When mobile electrons in C12H21N2NaS (space group P-1, no. 2) is calculated with HSE06 + spin-orbit coupling (remark: The electrons are so heavy that they may hop rather than move in bands, which the calculation assumes), the thermoelectric power (TEP) at 900 K with doping of 1e+18 per cubic centimetre is -776 μV K⁻¹, the thermoelectric power (TEP) at 900 K with doping of 1e+19 per cubic centimetre is -578 μV K⁻¹, the thermoelectric power (TEP) at 900 K with doping of 1e+20 per cubic centimetre is -379 μV K⁻¹ and the thermoelectric power (TEP) at 900 K with doping of 1e+21 per cubic centimetre is -182 μV K⁻¹. When mobile electrons in Ca4MgS5 (space group Immm, no. 71) is calculated with r²SCAN + spin-orbit coupling, the thermoelectric power (TEP) at 900 K with doping of 1e+18 per cubic centimetre is -650 μV K⁻¹, the thermoelectric power (TEP) at 900 K with doping of 1e+19 per cubic centimetre is -452 μV K⁻¹, the thermoelectric power (TEP) at 900 K with doping of 1e+20 per cubic centimetre is -259 μV K⁻¹ and the thermoelectric power (TEP) at 900 K with doping of 1e+21 per cubic centimetre is -94 μV K⁻¹. We ran PBEsol on HSE06 bands on electrons in GaAl3P4 (space group P-43m) and found that its high-energy cut-off of the phonon spectrum is 60 meV. We ran r²SCAN + spin-orbit coupling on mobile holes (h⁺) in Ti2Sn3O10 (space group Cmm2, no. 35) and found that its thermoelectric power (TEP) at 600 K with doping of 1e+18 per cubic centimetre is 646 μV K⁻¹, its thermoelectric power (TEP) at 600 K with doping of 1e+19 per cubic centimetre is 448 μV K⁻¹, its thermoelectric power (TEP) at 600 K with doping of 1e+20 per cubic centimetre is 253 μV K⁻¹ and its thermoelectric power (TEP) at 600 K with doping of 1e+21 per cubic centimetre is 93 μV K⁻¹. When mobile electrons in CoSc7Br12 (space group R-3, no. 148) is calculated with r²SCAN + spin-orbit coupling (remark: The undoped crystal's own electrons and holes change the coefficient by 10 μV/K or more up to 10²⁰ per cm³ at 300 K, up to 10²¹ at 600 K and up to 10²¹ at 900 K, and the second set's often at heavier doping and lower temperature too. Those values, of which some even have their sign reversed, hang on the gap, and on giving electrons and holes the same relaxation time. r2SCAN usually makes a gap too narrow. HSE06 gives these bands a gap of 0.64 eV; The electrons are so heavy that they may hop rather than move in bands, which the calculation assumes), the thermoelectric power (TEP) at 900 K with doping of 1e+18 per cubic centimetre is 128 μV K⁻¹, the thermoelectric power (TEP) at 900 K with doping of 1e+19 per cubic centimetre is 128 μV K⁻¹, the thermoelectric power (TEP) at 900 K with doping of 1e+20 per cubic centimetre is 123 μV K⁻¹ and the thermoelectric power (TEP) at 900 K with doping of 1e+21 per cubic centimetre is 52 μV K⁻¹. We ran r²SCAN on the inner-shell 2p electrons of Cu atoms in chalcopyrite copper gallium diselenide (reference: copper, in space group 225) and found that its binding energy below the valence band edge is 932.37 eV, its core-level shift is -0.33 eV, its initial-state shift is -1.37 eV and its final-state relaxation component of ΔBE is 1.03 eV. We ran r²SCAN + spin-orbit coupling on mobile electrons in LiCaSb (space group Pnma, no. 62) (remark: The undoped crystal's own electrons and holes change the coefficient by 10 μV/K or more up to 10¹⁸ per cm³ at 900 K, and the second set's often at heavier doping and lower temperature too. Those values hang on the gap, and on giving electrons and holes the same relaxation time. r2SCAN usually makes a gap too narrow. HSE06 gives these bands a gap of 1.06 eV) and found that its thermoelectric power (TEP) at room temperature with doping of 1e+18 per cubic centimetre is -531 μV K⁻¹, its thermoelectric power (TEP) at room temperature with doping of 1e+19 per cubic centimetre is -336 μV K⁻¹, its thermoelectric power (TEP) at room temperature with doping of 1e+20 per cubic centimetre is -160 μV K⁻¹ and its thermoelectric power (TEP) at room temperature with doping of 1e+21 per cubic centimetre is -47 μV K⁻¹. When AgTaWO6 (space group R3, no. 146) is calculated with r²SCAN, the powder SHG coefficient is 19.0 pm/V, the maximum second-order NLO coefficient d for co-polarized fundamental and SH waves is 25.8 pm/V and the Miller's delta is 0.181 pm/V. We ran r²SCAN on rock-salt HfN (space group Fm-3m) (at 300 K) and found that its frequency ω at which the normalized cumulative κ_L reaches 50% is 98 cm^-1 and its frequency ω at which the normalized cumulative κ_L reaches 90% is 140 cm^-1. When CuFe2InSe4 (space group I-42m, no. 121) is calculated with r²SCAN, the one-dimensional r.m.s. amplitude of vibration of copper atoms at 0 K is 0.054 Å, the one-dimensional r.m.s. amplitude of vibration of iron atoms at 0 K is 0.050 Å, the one-dimensional r.m.s. amplitude of vibration of indium atoms at 0 K is 0.043 Å and the one-dimensional r.m.s. amplitude of vibration of selenium atoms at 0 K is 0.044 Å. We ran r²SCAN on Mg6HfO8 (space group Fm-3m, no. 225) (calculated at 300 K) and found that its lattice thermal conductivity κ_L is 8.6 W/(m·K), its κ_L (isotopically pure) is 8.7 W/(m·K), its κ_L at 100 nm grain size is 5.5 W/(m·K), its lattice thermal diffusivity α_L is 2.9 mm²/s, its heat capacity at constant volume (C_v) is 3.02 MJ/(m³ K) and its heat-capacity-weighted relative anharmonic linewidth (% of phonon frequency) is 2.3. When P2Te4O13 (space group P21/c, no. 14) is calculated with r²SCAN and r²SCAN+rVV10, the highest polar LO phonon frequency is 1192 cm^-1.